Simulation summary

dissociative (e,2e) reaction of gas-phase MoH2Cl4 leading to neutral MoHCl4 and the H⁺ ion by ωB97M-V//ωB97X-D3(BJ) (remark: not checked against measurements; the neutral has a lower form) => thermochemical threshold E_th(0 K) 14.87 eV